TaMo2S5Se, sheet / DFT (PBE) / lattice constant a: 3.276 Å / lattice constant b: 17.00 Å / mean distance to the nearest neighbour: 2.437 Å / height between the outermost atoms: 3.296 Å
HfTeF2 (space group P4/mmm, #123), -1% biaxial strain in the (001) plane / TPSS / volume: 23 Å³ per atom